Simulation summary

Task: estimate the ωB97M-V//ωB97X-D3(BJ) result for the gas-phase dissociative ionization e⁻ + GeHI2 → GeI2⁺ + H + 2 e⁻ (remark: not checked against measurements).
Answer: thermochemical threshold Eth(0 K) 10.45 eV

Task: estimate the B2GP-PLYP-D3(BJ)//ωB97X-D3(BJ) result for the gas-phase dissociative ionization e⁻ + Rh(MeCp) → Rh⁺ + MeCp + 2 e⁻ (remark: not checked against measurements; an atom's spin-orbit lowering may be too small).
Answer: thermochemical threshold Eth(0 K) 10.54 eV

Q: What does r2SCAN-D4//ωB97X-D3(BJ) give for the gas-phase DEA channel Ga(O2CH)3 + e⁻ → Ga(O2CH)2 + O2CH⁻ (remark: not checked against measurements)?
A: The thermochemical threshold Eth(0 K) is 1.08 eV.

Task: estimate the PBE0-D3(BJ)//ωB97X-D3(BJ) result for the gas-phase dissociative electron attachment e⁻ + BF3(NCMe) → BF2(NCMe) + F⁻ (NCMe: acetonitrile) (remark: not checked against measurements).
Answer: thermochemical threshold Eth(0 K) 2.36 eV